First-principles data

ordered Y2Se2.5S0.5 (C2/m) | r²SCAN+rVV10 | CBM effective mass: 0.41 m₀
CrCu2Rb2S4 (P42/mcm) | r²SCAN | CBM effective mass: 0.87 m₀
NbKS6 (Cc) | r²SCAN | CBM effective mass: 8.20 m₀
C18H14F4I2N2S2 (P-1) | r²SCAN+rVV10 | CBM effective mass: 9.30 m₀
Na3P4 (R-3c) | r²SCAN | CBM effective mass: 1.10 m₀
V3AlO9 (C2/c) | r²SCAN | CBM effective mass: 5.70 m₀
CaTiTaP3O12 (R3c) | r²SCAN+U | CBM effective mass: 13.00 m₀
Er(OH)2Br (P21/m) | r²SCAN+rVV10 | CBM effective mass: 1.10 m₀